Computed values

Crystal & Case & Method & Remark & Energy relative to the polar Pca21 film [meV per formula unit] \\
\hline
polar orthorhombic (Pca21) ZrO2 with Nd on 6.25% of the cation sites and compensating vacancies on 1.56% of the O sites & in-plane lattice fixed to the polar phase's (001) plane at 0% biaxial strain, most stable orientation of this phase, one Zr30Nd2O63 special quasirandom structure & DFT (LDA) & not checked against measurements & 0.0 \\